Sr5Sb3 in P63/mcm by r2SCAN+rVV10 => largest atomic moment 0.06 μB, magnetisation 0.04 T, size of the spin polarisation at Fermi level 13 %